PBE0 run on ZrSnO₄ (#65) (remark: without LO-TO splitting) finished: highest optical phonon frequency at Γ = 777 cm⁻¹
r2SCAN run on kyanite (Al₂SiO₅) finished: magnetic moment per atom = 0.00 μ_B/atom
r2SCAN+U run on NiTeO₄ (#14) finished: magnetic moment per atom = 0.00 μ_B/atom
rev-vdW-DF2 run on Ho₂O₂(CN₂) (#164) finished: volume = 13.7 Å³ per atom
Boltzmann equation in the hybrid HSE06+D3 run on tellurantimony (antimony(III) telluride), temperature: 300 (remark: relaxed again to a volume 8% smaller than its try's) finished: average lattice thermal conductivity at 300 K from the Boltzmann transport equation (HSE06) = 2.03 W m-1 K-1, smallest principal value of the HSE06 BTE lattice thermal conductivity tensor at 300 K = 1.33 W m-1 K-1, anisotropy factor κ_lat(max)/κ_lat(min) at T = 300 K from the BTE with the HSE06 hybrid functional = 1.79, phonon ⟨Γ/ω⟩ at 300 K (HSE06, BTE) = 2.52 %, relative coherence contribution to the lattice thermal conductivity at 300 K (BTE, HSE06) = 7.52 %; vs lab value: thermal conductivity 2.5 W/(m K)
r2SCAN with independent particles and HSE06's gap, where absorption reaches 1 per μm run on Pb2Ti3O8 (C2/m) (remark: by direct transitions alone, 0.75 eV above the indirect gap) finished: photon energy at α = 1 × 10⁴ cm⁻¹ = 3.90 eV
r2SCAN+D4 run on Ge2Te3 (P1), temperature: 100 finished: lattice thermal conductivity along the c axis at 100 K (BTE, r2SCAN) = 0.86 W m-1 K-1
r2SCAN run on Zr₆CN₂ (#162) (remark: the magnetic order is undecided) finished: max. atomic moment = 0.10 μ_B, saturation magnetisation μ_0M_s = 0.16 T, unsigned degree of spin polarisation at EF = 8 %